Computed values

## KY3ThCoNi2C9 in Pc
r2SCAN meta-GGA results
first-step mass gain due to Mg uptake: 43.4 %

## Ti2ReN in R-3m
r2SCAN meta-GGA results
first-step mass gain due to Mg uptake: 24.6 %

## Y3Co2Te2 in P-3m1
r²SCAN+rVV10 results
first-step mass gain due to Mg uptake: 6.0 %

## YIrZn in P-62m
r2SCAN meta-GGA results
first-step mass gain due to Mg uptake: 8.4 %

## Th2Ti2Cu2O in I4/mmm
r2SCAN meta-GGA results
first-step mass gain due to Mg uptake: 1.7 %

## Th6In2O in Fm-3m
r2SCAN meta-GGA results
first-step mass gain due to Mg uptake: 0.7 %

## Mg2Pd2Si in C2/c
r2SCAN meta-GGA results
first-step mass gain due to Mg uptake: 5.6 %

## Sc3CuO in Pm-3m
r2SCAN meta-GGA results
first-step mass gain due to Mg uptake: 151.1 %